First-principles data

Formula, Symmetry, System, measured, Method, Remark, E_surf [J/m^2]
stishovite (SiO2), P42/mnm, "(110) surface, 8.9 Å film", "SiO2 (amorphous, fused silica): mean surface energy = 0.3 J/m² (approximate, solid-vapour)", HSE, -, 1.38
FePt8 intermetallic, I4/mmm, "(110) slab, 11.7 Å film", -, MACE-MPA-0 (machine-learned potential), -, 1.88
CoS2, Pa-3, "(001) surface, 5.4 Å film", -, GGA-PBEsol, -, 0.63
Li2SrGeS4, I-42m, "(100) surface, 6.5 Å film", -, PET-OMAD-S (machine-learned potential), -, 0.41
Ba3CaMg, Cmcm, "(010) surface, 12.1 Å film", -, HSE, doubtful: it includes the strain energy of another functional's geometry, 0.27
U3O8, P-62m, "(10-10) surface, 5.9 Å film", -, GGA-PBEsol, -, 0.85
Rh2Co3 intermetallic, I4/mmm, "(101) slab, 10.3 Å film", -, r²SCAN, doubtful: it includes the strain energy of another functional's geometry, 2.36
Pd7Cu4In intermetallic, P-1, "(001) slab, 19.8 Å film", -, r²SCAN+SOC, doubtful: it includes the strain energy of another functional's geometry, 1.54